DFT results

| compound | case | method | remark | result |
|---|---|---|---|---|
| the gas-phase reaction Si(iPr)F3 → SiF3 + iPr | - | r2SCAN-D4//PBE0-D3(BJ) | - | DH_298 (bond dissociation enthalpy) 356.7 kJ/mol |
| gas-phase reaction Al(MeCp)3 → Al(MeCp)2 + MeCp | - | CCSD(T)//PBE0-D3(BJ) | not checked against measurements | DH_298 (bond dissociation enthalpy) 266.6 kJ/mol |
| gas-phase reaction SiH3(iPr-amd) → SiH3 + iPr-amd | iPr-amd: N,N'-diisopropylacetamidinato | PBE0-D3(BJ) | not checked against measurements | DH_298 (bond dissociation enthalpy) 365.1 kJ/mol; reaction entropy ΔSr (298 K, 1 bar) 184 J/(mol K) |
| the gas-phase reaction GeMe3(acac) → GeMe3 + acac | acac: acetylacetonato | ωB97M-V//PBE0-D3(BJ) | not checked against measurements | DH_298 (bond dissociation enthalpy) 326.1 kJ/mol; reaction Gibbs free energy at 298 K and 1 bar 268 kJ/mol; reaction Gibbs free energy at 500 K and 1 bar 227 kJ/mol; reaction Gibbs free energy at 700 K and 1 bar 186 kJ/mol |
| the gas-phase reaction W(SiMe3)Cl5 → WCl5 + SiMe3 | - | ωB97M(2)//PBE0-D3(BJ) | not checked against measurements; spin-orbit coupling is treated only roughly | DH_298 (bond dissociation enthalpy) 152.3 kJ/mol |
| gas-phase reaction AlMe2(NHEt) → AlMe2 + NHEt | - | ωB97M-V//PBE0-D3(BJ) in PySCF | not checked against measurements | DH_298 (bond dissociation enthalpy) 432.6 kJ/mol |
| the gas-phase reaction AlMe2(NEt2) → AlMe2 + NEt2 | - | ωB97M-V//PBE0-D3(BJ) | not checked against measurements | DH_298 (bond dissociation enthalpy) 399.0 kJ/mol; reaction Gibbs free energy at 298 K and 1 bar 344 kJ/mol; reaction Gibbs free energy at 500 K and 1 bar 305 kJ/mol; reaction Gibbs free energy at 700 K and 1 bar 267 kJ/mol |
| gas-phase reaction SiH2(NEt2)2 → SiH(NEt2)2 + H | - | CCSD(T)//PBE0-D3(BJ) | - | DH_298 (bond dissociation enthalpy) 388.2 kJ/mol |
| gas-phase reaction Rh(thd)(cod) → Rh(cod) + thd | cod: 1,5-cyclooctadiene, thd: 2,2,6,6-tetramethyl-3,5-heptanedionato | r2SCAN-D4//PBE0-D3(BJ) | not checked against measurements | DH_298 (bond dissociation enthalpy) 438.5 kJ/mol |
| gas-phase reaction AlMe2(acac) → AlMe2 + acac | acac: acetylacetonato | CCSD(T)//PBE0-D3(BJ) | not checked against measurements | DH_298 (bond dissociation enthalpy) 575.3 kJ/mol |
| gas-phase reaction PbMe → Pb + Me | - | CCSD(T)//PBE0-D3(BJ) | spin-orbit coupling is treated only roughly | DH_298 (bond dissociation enthalpy) 140.9 kJ/mol |
| gas-phase reaction TiMe(OMe)3 → Ti(OMe)3 + Me | - | r2SCAN-D4//PBE0-D3(BJ) | - | DH_298 (bond dissociation enthalpy) 240.7 kJ/mol |
| gas-phase reaction LaCp2I → LaCp2 + I | - | r2SCAN-D4//PBE0-D3(BJ) | not checked against measurements | DH_298 (bond dissociation enthalpy) 383.6 kJ/mol |
| gas-phase reaction AlMe2Cl(thf) → AlMe2Cl + THF | thf: tetrahydrofuran | ωB97M(2)//PBE0-D3(BJ) | this method missed its lab check | DH_298 (bond dissociation enthalpy) 115.1 kJ/mol |
| gas-phase reaction WO(OiPr)4 → WO(OiPr)3 + OiPr | - | r2SCAN-D4//PBE0-D3(BJ) | not checked against measurements | DH_298 (bond dissociation enthalpy) 376.3 kJ/mol |
| gas-phase reaction Mo(MeCp)(CO)2(NO) → Mo(MeCp)(CO)2 + NO | - | CCSD(T)//PBE0-D3(BJ) | not checked against measurements; a ground state's spin is unsure | DH_298 (bond dissociation enthalpy) 350.3 kJ/mol |
| the gas-phase reaction GeH2F2 → GeHF2 + H | - | r2SCAN-D4//PBE0-D3(BJ) | - | DH_298 (bond dissociation enthalpy) 335.2 kJ/mol |
| gas-phase reaction P(OiPr)3 → P(OiPr)2 + OiPr | - | PBE0-D3(BJ) | not checked against measurements | DH_298 (bond dissociation enthalpy) 370.9 kJ/mol; reaction entropy ΔSr (298 K, 1 bar) 206 J/(mol K) |
| gas-phase reaction SiCl2(NH2)2 → SiCl(NH2)2 + Cl | - | ωB97M-V//PBE0-D3(BJ) | - | DH_298 (bond dissociation enthalpy) 490.9 kJ/mol; reaction Gibbs free energy at 298 K and 1 bar 447 kJ/mol; reaction Gibbs free energy at 500 K and 1 bar 417 kJ/mol; reaction Gibbs free energy at 700 K and 1 bar 387 kJ/mol |
| gas-phase reaction ZrCl(NMe2)3 → Zr(NMe2)3 + Cl | - | r2SCAN-D4//PBE0-D3(BJ) | not checked against measurements | DH_298 (bond dissociation enthalpy) 524.5 kJ/mol |
| gas-phase reaction Fe(CO)4(py) → Fe(CO)4 + pyridine | py: pyridine | CCSD(T)//PBE0-D3(BJ) | a ground state's spin is unsure; a large T1 diagnostic | DH_298 (bond dissociation enthalpy) 151.6 kJ/mol |
| gas-phase reaction Ga(NMe2)(OH)2 → Ga(OH)2 + NMe2 | - | r2SCAN-D4//PBE0-D3(BJ) | not checked against measurements | DH_298 (bond dissociation enthalpy) 273.1 kJ/mol |
| gas-phase reaction MgCl(SH) → MgCl + SH | - | PBE0-D3(BJ) | not checked against measurements | DH_298 (bond dissociation enthalpy) 334.3 kJ/mol; reaction entropy ΔSr (298 K, 1 bar) 128 J/(mol K) |
| the gas-phase reaction MoF3(OH)2 → MoF2(OH)2 + F | - | ωB97M-V//PBE0-D3(BJ) | - | DH_298 (bond dissociation enthalpy) 422.7 kJ/mol; reaction Gibbs free energy at 298 K and 1 bar 378 kJ/mol; reaction Gibbs free energy at 500 K and 1 bar 347 kJ/mol; reaction Gibbs free energy at 700 K and 1 bar 317 kJ/mol |